Simulation summary

formula; symmetry; theory; remark; HfZrO4–TiZrO4 mixing energy (Pban endmembers as reference) [meV atom⁻¹]
HfTiZr2O8; P-42m; PBEsol; doubtful: the cell and its end members may not have kept one structure; -8.701